Simulation summary

PET-OMAD-S (machine-learned potential) gives Al2Ir (P4/mmm) a Debye temperature from elastic constants of 397.7 K.
HSE06 hybrid DFT gives monoclinic BrH₄IK₆ (C2/m, No. 12) a Debye temperature from elastic constants of 206.0 K.
HSEsol+SOC gives hexagonal BrHOSr (P6₃mc, No. 186) a Debye temperature from elastic constants of 249.6 K.
DFT (PBEsol) predicts that monoclinic ClHIK (Pm, No. 6) has a Debye temperature from elastic constants of 108.1 K.
HSE06 hybrid DFT gives tetragonal OSb₂Sr₅Te (P4/mmm, No. 123) a Debye temperature from elastic constants of 242.8 K.
PET-MAD-S 1.6 (machine-learned potential) predicts that InGa2Sb3 (Pmm2) has a Debye temperature from elastic constants of 226.2 K.
DFT (PBEsol) predicts that BePbSn2Te4 (P2/m) has a Debye temperature from elastic constants of 201.5 K.
DFT (PBEsol) predicts that Ni2CuSi (I4/mmm) has a Debye temperature from elastic constants of 439.9 K.
PET-OMAD-S (machine-learned potential) predicts that InAl2As3 (Pmn21) has a Debye temperature from elastic constants of 303.6 K.
DFT (PBEsol) gives tetragonal HfRu₂Zr (P4/mmm, No. 123) a Debye temperature from elastic constants of 371.2 K.
optB88-vdW predicts that rhombohedral BiCa₂Cl (R3̄m, No. 166) has a Debye temperature from elastic constants of 177.1 K.
PET-OMAD-S (machine-learned potential) gives orthorhombic Al₂AsP (Pmn2₁, No. 31) a Debye temperature from elastic constants of 423.5 K.